Compound; Space group; System; Functional; Remark; Isotropic ⁸⁹Y hyperfine coupling a [MHz]; Axial ⁸⁹Y hyperfine coupling b (A∥ = a + 2b) [MHz]
cubic Y2O3; Ia-3; Al on Y's site next to Zr on Y's site, charge 0, spin 1/2, on the Y site with 6 O at a mean 2.28 Å and the Y site with 6 O at a mean 2.28 Å, about C1 symmetry, nucleus: Y with 6 O at 2.24 to 2.39 Å, 3.84 Å from the atom with the most spin; PBEsol on HSE06 geometries; "hardly checked against measurements for such a metal; the orbital term is left out, and may be large; the isotropic part lacks core polarization"; -19.6; -2.01